Simulation summary

When BaSrCu4O4 (I-4m2) is calculated with GGA-PBEsol, the mean clamped-ion dielectric constant is 6.172 and the directionally averaged long-wavelength refractive index is 2.484.